Simulation summary

## RbAg2PS2Se2 [C2], neutral S vacancy, 32-atom cell
PBEsol results
maximum atomic displacement in the host lattice: 0.768 Å

## Co3MoSi4 [R3, #146], neutral N at an interstitial site (N_i), 32-atom host supercell
r2SCAN results
maximum atomic displacement in the host lattice: 0.434 Å

## P2Rh2Sr [I4/mmm, #139], neutral native P interstitial (P_i), 25-atom host supercell
r2SCAN results
maximum atomic displacement in the host lattice: 0.449 Å